According to rev-vdW-DF2, a stack of two MoSSe monolayers with opposing dipoles (Se-Mo-S/S-Mo-Se) in the AbA BcB arrangement (compressive normal stress of 8 GPa across the layers, letters run bottom to top, capital letters denote anions) (remark: not checked against measurements) has a VBM relative to the vacuum level above of -4.429 eV and a conduction band edge with respect to the vacuum level above the slab of -4.091 eV.
At the DD-r2SCAN + one-dimensional multiphonon theory with HSE06 coupling level, the point defect P_{O} in wurtzite OZn [P6_3mc, no. 186] (total magnetic moment 1 μB for q = 0 and 0 μB for q = -1) (remark: from an extrapolated curve; other routes probably dominate; such values missed their lab check badly, and real capture can be far faster) shows a direct nonradiative multiphonon hole capture cross section at T = 300 K, initial charge state -1 of 1.9e-23 cm².
At the DFT (PBEsol) level, interfacial P at coincident Ir(111)/w-AlN(000-1) (N-terminated) (one solute per 0.77 nm² of interface, lattice-matched at 4:3 surface cells with a 30° twist, mismatch strain of 1% and 1% taken up by AlN) (remark: not checked against measurements; an idealized interface, with no sites tried inside the AlN) shows a ΔE_seg for the most stable segregation site, bulk Ir substitutional reference (negative = attractive) of -2.57 eV.
At the r2SCAN+rVV10 with HSE06 band edges + a polaron self-interaction correction level, the point defect Te_{S} in 1T-HfS2 (remark: may be too deep) shows a donor level (+/0) above Ev of 0.14 eV and a donor level (+/0) below Ec of 1.71 eV.
According to r2SCAN on r2SCAN+rVV10 geometries, a Hf atom (in a molecule with no bond to the surface; bonded to 2 Cl and 10 C) of intact adsorbed HfCp2Cl2 on SiO2(101) (α-cristobalite, single SiOH: 4.9 nm⁻²) (surface coverage 0.61 nm⁻²) has a ground-state Bader charge of Hf of 2.19 e, a net Bader charge of the core-ionized hafnium atom, core-hole charge included of 2.08 e and an adsorbate Bader electron gain in the core-hole state (overstates charge transfer) of 0.06.
According to DD-r2SCAN, the point defect Se_{O} in beta-Ga2O3 (4-fold Ga-coordinated O site, mean distance 2.01 Å, total magnetic moment 1 μB for q = +5 and 0 μB for q = +4) (remark: it has rearranged away from the named sites; one charge is never the lowest (negative U); an unsure charge correction) has a mass-weighted atomic displacement between the relaxed +5 and +4 charge states of 3.11 amu^½ Å and a largest atomic displacement between the +5 and +4 charge states of 0.20 angstrom.
At the optB88-vdW//rev-vdW-DF2 level, the RhCl(CO)2* + H* → Rh(CO)2* + HCl* step on the (110) surface of RhAl, Al/Rh-terminated and precovered with 11.9 H per nm² (A = 1.01 nm²) (remark: the same calculation in rev-vdW-DF2 missed its lab check on clean surfaces' barriers) shows an activation barrier with respect to the separately adsorbed reactants of 1.28 eV.
According to HSE06 on r2SCAN geometries, a Ga atom (bonded to 5 O; to 4 O without the defect; 1.47 Å from the defect) at an O vacancy (charge +2; the missing O was bonded to 3 Ga; nearest metals Ga at 1.5 Å, Ga at 2.0 Å, Ga at 2.8 Å, Ga at 3.0 Å and Ga at 3.4 Å) in non-crystalline Ga-Zn oxide of metal composition Ga:Zn = 5:1 (remark: such values missed their lab check; a learned potential made the glass) has a ⁷¹Ga quadrupole coupling C_Q (eQV_zz/h) of -16.1 MHz.
According to rev-vdW-DF2//r2SCAN+rVV10, the reaction Cr* + 3 F* + Hhfac(g) → Cr vacancy + CrF2(hfac)(g) + HF(g) at a top Cr atom (originally bonded to 5 F) on CrF3(01-12) at its fivefold site (1.27 nm² cell) (remark: r2SCAN+rVV10 missed its lab check on which materials etch; includes a rearrangement of the surface; its electronic state is in doubt) has an overall reaction energy per removed atom of 4.47 eV.
At the hybrid DFT (HSE06) level, the point defect Ru_{Sn} in tetragonal rutile O2Sn (charge +1, spin 3/2, about D2h symmetry, nucleus: Sn with 6 O at 2.04 to 2.12 Å, 3.2 Å from the atom with the most spin, mean of 2 alike) (remark: the isotropic part lacks core polarization) shows an a_iso(¹¹⁹Sn) of -131 MHz and an anisotropic ¹¹⁹Sn hyperfine coupling constant b (A∥ = a + 2b) of -6.03 MHz.
At the RPBE//rev-vdW-DF2 level, Al(CH3)Cl2(ads) → AlCl2(ads) + CH3(ads) on Co(0001) (remark: this method puts whole depositions too far uphill; a bond is so stretched that an adsorbate may be little more than its pieces) shows a ΔE of reaction with adsorbates at infinite separation of 0.04 eV.
According to r2SCAN ΔSCF on HSE06 geometries, an O atom (bonded to 1 O at 1.45 Å, 1 Al at 1.98 Å and 1 Zr at 2.07 Å; bonded to the added Al; 1.6 Å into the orthorhombic Hf0.5Zr0.5O2 from the interface) at an O vacancy with 2 Al in place of Hf and Zr beside it (charge +2; 1.2 Å into the orthorhombic Hf0.5Zr0.5O2 from the interface) in a stack of orthorhombic-phase (100) Hf0.5Zr0.5O2 on top of a-SiO2 (remark: atoms' shifts narrowly missed their lab check; one small model of the interface; the alloy is an ordered stand-in; a final state kept from drawing electrons into an empty level) has an O 1s BE shift vs. the same atom without the defect of 3.43 eV.
At the HSE06-D3(BJ)//r2SCAN+rVV10 with a CCSD(T) cluster correction level, the etch step (*Si)(*SiH)2Si(CH3) + H2O(g) → (*Si)(*SiH)Si(CH3)(OH) + *SiH2 (H2O breaking the Si-Si chain bond) on Si(110), with one H on each top Si atom (1.25 nm² cell) (remark: r2SCAN+rVV10 missed its lab check on barriers) shows a forward barrier from the adsorbed state of 2.84 eV, a transition state energy ETS referenced to the free reactants of 2.69 eV and a reverse activation energy of 1.99 eV.
At the r2SCAN+rVV10//rev-vdW-DF2 level, CH2N(CH2)CH2 on η2-CuAl(001), Al/Cu termination, axes chosen so that b < c < a (remark: the same calculation in rev-vdW-DF2 missed its lab check) shows a formation energy referenced to gas-phase CH4, NH3 and H2 of 3.14 eV.
According to r2SCAN+rVV10 on rescaled r2SCAN geometries, diffusion of interstitial P in NbSi2 [P6_222, no. 180] (along the migration path, P displaces a host Si atom and occupies its site) (remark: not checked against measurements) has a migration energy Em along [001] excluding zero-point energy of 0.79 eV and a diffusion barrier along [001] with r2SCAN zero-point correction of 0.77 eV.
According to r2SCAN on HSE06 geometries, the (B_{Si}–C_{Si}) defect complex in 4H-CSi (4H polytype, charge 0, spin 1/2, on the quasi-cubic site of Si and the quasi-cubic site of Si, about C1 symmetry, nucleus: C with 4 C at 1.57 to 1.67 Å, part of the defect, 1.57 Å from the atom with the most spin) (remark: in a test radical the isotropic part was over 25% off the all-electron value) has an A_iso(¹³C) of -21.3 MHz and an axial component b of the carbon-13 hyperfine tensor (A∥ = a + 2b) of 0.66 MHz.